Computed values

1. gaseous MoH(OSiH2OSiH2OH)(MeCp)(CO)(NO): ωB97X-D3(BJ) total dipole moment 4.49 D
2. Ni segregant at the Al-terminated Rh(111)/α-Al2O3(0001) coincidence interface, one solute atom per 0.75 nm², matched at 3:1 surface cells, rotated by 30°, Al2O3 strained by -2.2% and -2.2%: r2SCAN meta-GGA (remark: not checked against measurements; an idealized interface, with no sites tried inside the Al2O3; the cell's two interfaces act on each other across the thin layer; the host has moments that may be an artifact) free-surface segregation energy of a solute from a substitutional site in bulk Rh to the Rh fracture surface (negative if bound) -0.22 eV
3. otherwise clean Si (001)-2×1 surface with −1.5% in-plane lattice strain, reaction PH2* → PH* + H* (decomposition of an adsorbed fragment; the group's H moves to a surface Si atom that is two bonds from its site, and its P atom bonds to a surface Si atom that is two bonds from its site) at the two atoms of one dimer (Si-PH2 and Si-H), 2.29 nm² cell: RPBE//r2SCAN+rVV10 (remark: not checked against measurements; a bare dimer is flat rather than buckled in some state) reaction energy ΔE -0.07 eV, reaction energy into the product at the optimal site identified -0.53 eV
4. a-InGaZnO4, Ga atom (bonded to 4 O; 3.01 Å from the defect) at an O vacancy holding two H (charge +2; as one H on metal and a hydroxyl; the missing O was bonded to 3 In and 1 Zn; nearest metals Zn at 1.7 Å, In at 2.2 Å, In at 2.3 Å, In at 2.5 Å and Zn at 3.0 Å): HSE06 on r2SCAN geometries (remark: such values missed their lab check; a learned potential made the glass) ⁷¹Ga QCC (C_Q) 9.1 MHz
5. the gas-phase dissociative ionization e⁻ + GeEtCl → GeEt + Cl⁺ + 2 e⁻: r2SCAN-D4//ωB97X-D3(BJ) (remark: not checked against measurements) thermochemical threshold Eth(0 K) 17.22 eV
6. 2H-MoS2, Pt substituting for Mo (PtMo): G₀W₀@r2SCAN + r2SCAN+rVV10 relaxation energies (remark: spin-orbit coupling matters here, and is left out; less sure for a partly filled d or f shell; not converged with the cell's size; not checked against measurements) (+1/0) defect level above the top of the valence band 0.07 eV, (0/−1) defect level above the top of the valence band 0.64 eV
7. In-Ga-Zn oxide (amorphous, 10:1:1 metal atomic ratio), In atom (neighbours O at 2.08, 2.11, 2.11, 2.24, 2.29 and 2.52 Å; nearest metal Ga at 3.18 Å; 2.52 Å from the defect) at interstitial H (charge +1; as a hydroxyl; nearest metals In at 2.5 Å, In at 2.6 Å, In at 2.7 Å, In at 2.9 Å and In at 3.1 Å): r2SCAN meta-GGA (remark: such values missed their lab check, which had only other elements; a learned potential made the glass; includes a lasting rearrangement of the glass) ¹¹⁵In quadrupolar coupling constant C_Q -246 MHz, η (EFG) 0.55
8. ligand exchange reaction [Mo(H2O)6]³⁺ + H2PO4⁻ → [Mo(H2PO4)(H2O)5]²⁺ + H2O in water, ligand, in any protonation state: phosphate: r2SCAN-D4/SMD//B3LYP-D4 with no outer waters (remark: the same calculation in ωB97M-V/SMD missed its lab check; the method's mean absolute error on like measurements is 8.8 log units) log K for binding at 25 °C 11.1
9. bare Mo(110), reaction TiCl4 → TiCl3* + Cl* (dissociative adsorption), 1.12 nm² cell: rev-vdW-DF2//r2SCAN+rVV10 (remark: not checked against measurements) adsorption energy of the reactant before it reacts (negative values mean binding) -3.57 eV, energy of the product at the best site found, relative to the separated reactants -3.55 eV
10. an O vacancy near the interface of amorphous HfO2 on amorphous InGa3Zn2O8, 6.3 Å into the amorphous InGa3Zn2O8 from interface 1, at a site bonded to 2 Ga + 1 In: HSE06 hybrid DFT (remark: one site in one model) net spin polarization N↑ − N↓ in charge state +2 0.00 μB, shortest distance between neighboring atoms across the vacancy, Ga-In, charge state +2 3.95 angstrom
11. α-cristobalite SiO2(101) with 4.9 single Si-OH groups per nm², etch step (*O)2SiF2 + HF(g) → (*O)SiF3 + *OH (HF breaking the Si-O back bond, with a neighbouring group of the surface as the proton's relay; once the site has reacted with 1 HF), 1.63 nm² cell: transition-state theory on HSE06-D3(BJ)//r2SCAN+rVV10 (remark: r2SCAN+rVV10 missed its lab check on barriers) log10 of the rate of passing over the activation barrier in s⁻¹ per available site, gas reactant at 1 Torr, 25 °C -19.0, log10 of the rate of passing over the activation barrier in s⁻¹ per available site, gas reactant at 1 Torr, 250 °C -10.5, log10 of the rate of passing over the activation barrier in s⁻¹ per available site, gas reactant at 1 Torr, 600 °C -5.9, log10 of the unimolecular rate constant in s⁻¹ at 25 °C, adsorbed state to transition state -16.9, log10 of the unimolecular rate constant in s⁻¹ at 250 °C, adsorbed state to transition state -4.8, log10 of the unimolecular rate constant in s⁻¹ at 600 °C, adsorbed state to transition state 1.6
12. In-Ga-Zn oxide (amorphous, 2:1:2 metal atomic ratio), H atom (neighbours Zn at 1.60 Å (which has 3 O), In at 2.18 Å (5 O); nearest O at 2.60 and 2.85 Å) at an O vacancy holding one H (charge +1; as H on metal; the missing O was bonded to 2 In, 1 Ga and 1 Zn; nearest metals Zn at 1.9 Å, In at 2.2 Å, Ga at 2.4 Å, In at 2.6 Å and Zn at 3.1 Å): LAK on r2SCAN geometries (remark: such values missed their lab check, which had only other elements; a learned potential made the glass) ²H QCC (C_Q) 0.067 MHz, η (EFG) 0.12
13. bond cleavage in CHNH2* yielding CHNH* and H* on the Mo/N-terminated (001) facet of β-phase Mo2N: r2SCAN+rVV10//rev-vdW-DF2 (remark: the same calculation in rev-vdW-DF2 missed its lab check) transition-state energy relative to the adsorbed reactant 0.81 eV
14. aqueous cleavage of the As-O bond of As(OH)2-OAs(OH)2 (a cluster model of the native oxide of a III-V compound of As) by HF, 3 further explicit waters, etchant at 1 mol/L, direct path with no adduct: ωB97M-V/C-PCM//B3LYP-D4 (remark: this method missed its lab check) Δ‡G at 25 °C (greatest increase from the reactants or any preceding local minimum) 75.6 kJ/mol, decadic logarithm of the Eyring–Polanyi rate per bond in s⁻¹ at 25 °C with etchant at 1 mol dm⁻³ -0.5
15. amorphous indium-zinc oxide (1:3 In:Zn), O atom (bonded to 2 In and 1 Zn; to 2 In and 2 Zn without the defect; 1.49 Å from the defect) at interstitial H (charge -1; as a hydroxyl; nearest metals Zn at 2.2 Å, Zn at 2.3 Å, Zn at 2.4 Å, Zn at 2.6 Å and In at 2.8 Å): LAK on r2SCAN geometries (remark: such values missed their lab check; a learned potential made the glass; it may ionize in a larger cell; metals trap two of the electrons, and in HSE06 such forms are almost never as stable as charge +1) C_Q(¹⁷O) 4.18 MHz
16. bare Ru(0001), surface Ru atom (bonded to 9 Ru, and to Si of the adsorbate; level with the adsorbate-free surface's top heavy atom) beside reacted SiMe3(OEt) (split into C4H11OSi (on Ru) and CH3 (on Ru)), coverage 0.99 per nm²: r2SCAN on r2SCAN+rVV10 geometries (remark: other products may be lower) net Bader charge of the ruthenium atom in the ground state -0.33 e, Bader charge of Ru with the core hole (hole charge included) -0.61 e